PBE predicts that Co3PdNi3 (space group R3) has a net spin moment of 1.05 μB per atom. PBE predicts that Mn3NiN (space group Pm-3m) (+0.75% uniaxial strain along [001]) has a net spin moment of 1.48 μB per atom.